{"compound": "a-InGaZnO₄ at a low density of 4.75 g/cm³", "system": "O atom (bonded to 1 In and 2 Ga at 1.84 to 2.42 Å), defect-free, quenched sample 1", "method": "LAK on r2SCAN geometries", "remark": "such values missed their lab check; a learned potential made the glass", "electric quadrupole coupling constant C_Q of the O-17 nucleus [MHz]": 4.47}